PBE+D3(BJ) predicts that a sheet of W2Mo2S5Te3 (space group Cm) (1 layer) (remark: doubtful) has an ionization energy of 4.93 eV.
PBEsol+D3(BJ) gives the (100) surface of Ga2AlAs3 (space group Imm2) (10.2 Å film) an ionization energy of 5.01 eV.